First-principles data

With PBEsol, we obtain for SnPb₂Se₃ in P3̄m1 an enthalpy of formation of -0.57 eV per atom.
With AM05, we obtain for MnCuSb in I4̄m2 (remark: doubtful: it includes the strain energy of another functional's geometry) an enthalpy of formation of 0.29 eV per atom.
With SevenNet-l3i5 (machine-learned potential), we obtain for Sr2RuNbO6 in P4/mmm an enthalpy of formation of -2.32 eV per atom.
With r2SCAN, we obtain for NiPtGeSi in Pmn2₁ (remark: doubtful: it includes the strain energy of another functional's geometry) an enthalpy of formation of -0.46 eV per atom.
Calculations on As₂STe₂ in R3m with revPBE+D3(BJ) yield an enthalpy of formation of -0.07 eV per atom.
With LDA, we obtain for ZrVCN in R3m (remark: doubtful: it includes the strain energy of another functional's geometry) an enthalpy of formation of -1.18 eV per atom.
With PBEsol, we obtain for Ga₂InAlO₆ in R3 an enthalpy of formation of -2.14 eV per atom.
Calculations on ZnMg₃ in Pm3̄m with PET-OMat-S (machine-learned potential) yield an enthalpy of formation of -0.02 eV per atom.
As measured, CdGeAs2 (I-42d) has a formation enthalpy of -64.8 kJ/mol, or -0.168 eV/atom. Calculations on CdGeAs₂ (cadmium germanium arsenide) in Aem2 with PBEsol yield an enthalpy of formation of -0.01 eV per atom.
With vdW-DF-cx, we obtain for CdZnGe4O10 in Amm2 (remark: doubtful: it includes the strain energy of another functional's geometry) an enthalpy of formation of -1.50 eV per atom.
In the lab, SiO2 (P42/mnm) shows a formation enthalpy of -874.4 kJ/mol (stishovite, 298 K). With PBE, we obtain for stishovite (silica) in P4₂/mnm an enthalpy of formation of -2.60 eV per atom.
Calculations on Al₂NP in P3̄m1 with LDA (remark: doubtful: it includes the strain energy of another functional's geometry) yield an enthalpy of formation of -0.48 eV per atom.
Calculations on Mn₁₆V₁₂Sr in I4̄2m with PBE yield an enthalpy of formation of 0.10 eV per atom.
With PBE, we obtain for NbTaV2Si4 in Pmmm (remark: doubtful: it includes the strain energy of another functional's geometry) an enthalpy of formation of -0.27 eV per atom.
Calculations on W2SSe3 in P3m1 with LDA (remark: doubtful: it includes the strain energy of another functional's geometry) yield an enthalpy of formation of -0.69 eV per atom.
With PET-OMAD-S+D3(BJ) (machine-learned potential), we obtain for AlGa₃As₃Sb in Amm2 an enthalpy of formation of -0.22 eV per atom.